First-principles data

intermetallic VFe3 (#221), ε_[111] = +1%, uniaxial | r2SCAN-L (remark: doubtful) | volume: 11.8 Å³ per atom
Mg5Pt3 (Cmmm) | PET-OMat-S (machine-learned potential) | volume: 16.9 Å³ per atom
NaLiMgTe2 (sodium lithium magnesium telluride) (#156) | r2SCAN | volume: 28.1 Å³ per atom
VF2Cl2 (P2/c), at 1.5 GPa | rVV10 | volume: 17.6 Å³ per atom
Sc4MoWN8 (F222) | PBEsol | volume: 12.6 Å³ per atom
InAl4Sb5 (indium aluminum antimonide) (#119), -2.4% isotropic strain within the (001) plane | PET-OMAD-S (machine-learned potential) | volume: 29.4 Å³ per atom
intermetallic La2AlGa (#5) | PET-MAD-S 1.6 (machine-learned potential) | volume: 28.2 Å³ per atom
intermetallic W4Ag (#139) | rev-vdW-DF2 | volume: 16.2 Å³ per atom
Mn2InB2 (manganese indium boride) (#65) | r2SCAN | volume: 10.3 Å³ per atom
Cd2Hg4Se3S3 (#1) | AM05 | volume: 26.8 Å³ per atom
Ba2Zn2AsSbF2 (#99), ε_[100] = -1.5%, uniaxial | PBEsol | volume: 21.9 Å³ per atom
Ta3TiCo2 (Fmm2) | PET-OMAD-S (machine-learned potential) | volume: 14.8 Å³ per atom